bare amorphous HfO$_{2}$ substrate, bis(ethylcyclopentadienyl)ruthenium adsorbed, 1.19 nm² cell / optB88-vdW//r2SCAN+rVV10 (remark: not checked against measurements; crowded by its periodic images; one patch of a glass that a learned potential made) / adsorption energy for molecular (undissociated) adsorption, negative if favourable -1.50 eV